wet-etch step in which H3PO4 in water breaks the Zr-O bond of the ZrO2 cluster model Zr(OH)3-OZr(OH)3, explicit solvation by 6 further H2O, 1 mol dm⁻³ etchant, mechanism in which the metal first coordinates the new ligand / r2SCAN-D4/SMD//B3LYP-D4 (remark: this method missed its lab check; the metal has fewer neighbors than in many solids, so may react far more easily than its film; the metal may hold too few waters; ωB97M-V's barriers on metals are below measured ones; forms with a further bridge, which can be much lower, were left out) / ΔG‡(25 °C, largest rise from reactants or any earlier minimum, incl. off-path): 57.9 kJ/mol / base-10 logarithm of the per-bond Eyring rate in s⁻¹ at 25 °C and an etchant concentration of 1 mol L⁻¹: 2.6